Simulation summary

Crystal & Symmetry & System & Functional & Remark & Result \\
\hline
amorphous InGaZnO$_4$ with a surface OH density of 6.9 nm⁻² & - & C atom (in C10H14InO4; bonded to O and 2 C; one of 4 alike) of the adsorbed product of the step O-H* + In(acac)3 → O-In(acac)2* + Hacac, surface coverage 0.86 nm⁻² & r2SCAN ΔSCF on r2SCAN+rVV10 geometries & not checked against measurements; one small patch, and a learned potential made the glass; the surface is metastable, as it has a lower form; the product may have lower forms & initial-state part of the C 1s shift (relative to C bonded to O and 2 C in gaseous In(acac)3) 0.51 eV \\
bare Si(100), with buckled dimers (p(2×2)) & - & C atom (bonded to 3 H and O) of intact adsorbed SiMe3(OMe), coverage 0.85 per nm² & r2SCAN ΔSCF on r2SCAN+rVV10 geometries & not checked against measurements; at best metastable, as a reacted form is lower & initial-state part of the C 1s shift (relative to C bonded to 3 H and O in gaseous SiMe3(OMe)) 2.04 eV \\
clean TiN(100) & - & C atom (bonded to 3 H and N; one of 3 alike) of intact adsorbed NMe3, surface coverage 0.86 nm⁻² & r2SCAN ΔSCF on r2SCAN+rVV10 geometries & not checked against measurements & initial-state part of the C 1s shift (relative to C bonded to 3 H and N in gaseous NMe3, after adding the adsorbate-free surface's work function) 0.81 eV \\
adsorbate-free Ru(0001) & - & C atom (in C10H24N3W; bonded to 3 H and C; one of 6 alike) of reacted W(NtBu)2(NMe2)2 (split into C10H24N3W (on Ru) and C2H6N (on Ru)), surface coverage 0.63 nm⁻² & r2SCAN ΔSCF on r2SCAN+rVV10 geometries & not checked against measurements; other products may be lower & initial-state part of the C 1s shift (relative to C bonded to 3 H and C in gaseous W(NtBu)2(NMe2)2, after adding the adsorbate-free surface's work function) 1.80 eV \\
monoclinic ZrO2 & P21/c & C on O's site next to Si on Zr's site, charge +2, on the O site with 3 Zr at 2.05 to 2.16 Å, atom: C with 2 O at 1.43 to 1.47 Å, 1 Si at 1.85 Å and 1 Zr at 2.44 Å, part of the defect & r2SCAN ΔSCF & such values missed their lab check & initial-state contribution to the C 1s core-level shift relative to interstitial C in charge state +4 -5.49 eV \\
SiO2 on the polar faces of 4H-SiC (model 2) & - & C atom (bonded to 4 Si at 1.74 to 1.84 Å; 2.2 Å from the defect's centre; 1.8 Å into the 4H-SiC from the interface at the Si face (0001) of 4H-SiC) at a C dangling bond (backed by three Si, a C adatom over a second-layer C) (charge 0; spin moment 1 μB; 0.4 Å into the amorphous SiO2 from the interface at the Si face (0001) of 4H-SiC) in a stack & PBEsol ΔSCF on HSE06 geometries & atoms' shifts narrowly missed their lab check; one small model of the interface & initial-state contribution to the C 1s core-level shift relative to the mean line position inside defect-free 4H-SiC -1.05 eV; final-state term of ΔBE(C 1s) vs. avg. BE inside defect-free 4H-SiC 0.09 eV \\
beta-Ga$_2$O$_3$ & - & substitutional C impurity at the O site next to a H interstitial, charge +3, on the O site with 3 Ga at 1.84 to 1.94 Å, atom: C with 1 H at 1.09 Å, 2 O at 1.46 Å and 1 Ga at 2.00 Å, part of the defect & r2SCAN ΔSCF & such values missed their lab check & initial-state contribution to the C 1s core-level shift relative to interstitial C in charge state +4 -3.90 eV \\
bare Ge(100) p(2×2) surface with tilted dimers & - & C atom (bonded to 2 C and N) of intact adsorbed aniline, surface coverage 0.78 nm⁻² & r2SCAN ΔSCF on r2SCAN+rVV10 geometries & not checked against measurements & initial-state part of the C 1s shift (relative to C bonded to N and 2 C in gaseous aniline) 1.73 eV \\
adsorbate-free Cu(111) & - & C atom (bonded to 3 H and Si; one of 3 alike) of intact adsorbed SiMe3Cl, surface coverage 1.14 nm⁻² & r2SCAN ΔSCF on r2SCAN+rVV10 geometries & not checked against measurements & initial-state part of the C 1s shift (relative to C bonded to 3 H and Si in gaseous SiMe3Cl, after adding the adsorbate-free surface's work function) 0.90 eV \\
amorphous HfO$_2$ with a surface OH density of 6.7 nm⁻² & - & C atom (bonded to O and 2 C; one of 2 alike) of intact adsorbed acetylacetone (enol), surface coverage 0.84 nm⁻² & r2SCAN ΔSCF on r2SCAN+rVV10 geometries & not checked against measurements; one small patch, and a learned potential made the glass & initial-state part of the C 1s shift (relative to C bonded to O and 2 C in gaseous Hacac, 1.25, 1.43 and 1.50 Å from its heavy neighbours) 0.85 eV \\
distorted form of the adsorbate-free c-TaN(100) surface & - & C atom (bonded to 3 H and Si, and to Ta of the surface; one of 2 alike) of intact adsorbed SiMe3(NHSiMe3), surface coverage 0.65 nm⁻² & r2SCAN ΔSCF on r2SCAN+rVV10 geometries & not checked against measurements; the thin slab distorts; the surface is metastable, as it has a lower form; the slab is probably too thin, so it may be 0.4 eV off; at best metastable, as a reacted form is lower & initial-state part of the C 1s shift (relative to C bonded to 3 H and Si in gaseous SiMe3(NHSiMe3), after adding the adsorbate-free surface's work function) 1.29 eV \\
α-cristobalite SiO2(101) with 4.9 single silanols per nm² & - & C atom (in a molecule with no bond to the surface; bonded to H, O and C) of intact adsorbed MeCHO, coverage 0.61 per nm² & r2SCAN ΔSCF on r2SCAN+rVV10 geometries & not checked against measurements; at best metastable, as a reacted form is lower & initial-state part of the C 1s shift (relative to C bonded to H, O and C in gaseous MeCHO) 1.34 eV \\
adsorbate-free Mo(110) & - & C atom (bonded to 2 H and 2 C; one of 2 alike) of intact adsorbed tricarbonyl(1,3-cyclohexadiene)ruthenium, surface coverage 0.89 nm⁻² & r2SCAN ΔSCF on r2SCAN+rVV10 geometries & not checked against measurements & initial-state part of the C 1s shift (relative to C bonded to 2 H and 2 C in gaseous Ru(chd)(CO)3, after adding the adsorbate-free surface's work function) 0.37 eV \\
clean α-Al$_2$O$_3$(0001) slab & - & C atom (bonded to 3 F and C) of intact adsorbed CF3COOH, surface coverage 0.73 nm⁻² & r2SCAN ΔSCF on r2SCAN+rVV10 geometries & not checked against measurements; at best metastable, as a reacted form is lower; a bond of the surface opens & initial-state C 1s CLS vs. C with 3 F and one C as nearest neighbors in CF$_3$COOH vapor -0.14 eV \\
Si0.5Ge0.5(100)-(2×1), with one H on each dimer atom & - & C atom (in C2H5Zn; bonded to 2 H, C and Zn) of reacted ZnEt2 (split into C2H5Zn (on Ge) and C2H5 (on Si)), coverage 0.82 per nm² & r2SCAN ΔSCF on r2SCAN+rVV10 geometries & not checked against measurements; one random arrangement of the alloy; other products may be lower & initial-state part of the C 1s shift (relative to C bonded to 2 H, C and Zn in gaseous ZnEt2) 0.67 eV \\
clean RuAl(110) & - & C atom (in C2H5Zn; bonded to 3 H and C) of reacted ZnEt2 (split into C2H5Zn (on Ru) and C2H5 (on Ru)), surface coverage 1.00 nm⁻² & r2SCAN ΔSCF on r2SCAN+rVV10 geometries & not checked against measurements; other products may be lower & initial-state part of the C 1s shift (relative to C bonded to 3 H and C in gaseous ZnEt2, after adding the adsorbate-free surface's work function) 0.59 eV \\